- magnesium mercury selenide MgHgSe2 [I-42d, No. 122], (110)-oriented surface, 8.5 Å thick film: DFT (PBEsol) surface energy 0.32 J/m2
- NbRuCo intermetallic [P6_3/mmc, No. 194], (10-10)-oriented surface, 14.5 Å thick film: MACE-MPA-0 (machine-learned potential) surface energy 2.50 J/m2
- Ti4FeZn [P4/mmm], (110) surface, 6.2 Å film: DFT (PBEsol) surface energy 2.19 J/m2
- Pd5Ag4Zn [P4/mmm], (110) surface, 6.0 Å film: hybrid DFT (HSE06) (remark: doubtful: it includes the strain energy of another functional's geometry) surface energy 1.18 J/m2
- titanium germanide TiGe [Cmcm, No. 63], (001)-oriented surface, 9.2 Å thick film: DFT (PBEsol) surface energy 1.67 J/m2
- Ni6ZnGa8 intermetallic [R-3, No. 148], (0001)-oriented surface, 9.7 Å thick film: hybrid DFT (HSE06) (remark: doubtful: it includes the strain energy of another functional's geometry) surface energy 1.53 J/m2
- lanthanum scandium phosphide LaScP [I4/mmm, No. 139], (100)-oriented surface, 4.2 Å thick film: r2SCAN+SOC (remark: doubtful: it includes the strain energy of another functional's geometry) surface energy 1.01 J/m2
- Ca2ZnO3 [Immm], (010) surface, 14.0 Å film: hybrid DFT (HSE06) surface energy 0.59 J/m2
- TiAl3-type VPd3 (100), 5.7 Å thick film: DFT (PBEsol) (remark: not the ground state) surface energy 2.25 J/m2
- CaPt2GeSi (100) [P4/nmm, No. 129], 8.5 Å thick film: PET-OMAD-S (machine-learned potential) surface energy 0.95 J/m2
- Sr4SbBr5 (100) [C2/m, No. 12], 9.2 Å thick film: r2SCAN+D3(BJ)-ATM+SOC (remark: doubtful: it includes the strain energy of another functional's geometry) surface energy 0.22 J/m2
- Sc2RuPd intermetallic [P4/mmm, No. 123], (110)-oriented surface, 6.8 Å thick film: DFT (r2SCAN) surface energy 1.86 J/m2